compound  space group  system  method  result
monoclinic yttrium carbide Y4C7  P2_1/c  -  HSE06 + SOC  undoped conductivity over relaxation time (third, 300 K) 0.00040 ×10¹⁸ per Ω m s; undoped conductivity over relaxation time (third, 600 K) 0.027 ×10¹⁸ per Ω m s; undoped conductivity over relaxation time (third, 900 K) 0.16 ×10¹⁸ per Ω m s
orthorhombic calcium magnesium tungsten nitride CaMg2WN4  Pmn2_1  electrons  r2SCAN + SOC  Seebeck coefficient at 900 K (doping 1e+18 per cm³) -785 μV/K; Seebeck coefficient at 900 K (doping 1e+19 per cm³) -587 μV/K; Seebeck coefficient at 900 K (doping 1e+20 per cm³) -390 μV/K; Seebeck coefficient at 900 K (doping 1e+21 per cm³) -204 μV/K